We ran SCAN on FeYAsS in P4/nmm (FM ordering) and found that its total magnetic moment per atom is 0.6 μ_B/atom.

When Ca5Co17Ge6Si2 in Amm2 is calculated with PBE, the total magnetic moment per atom is 0.4 μ_B/atom.

When LaVZn2 in P4/mmm is calculated with r2SCAN (remark: not the ground state), the total magnetic moment per atom is 0.6 μ_B/atom.

When Sr2RuSnO6 in C2/m (sheared by +3% between the [010] and [001] axes) is calculated with LDA, the total magnetic moment per atom is 0.2 μ_B/atom.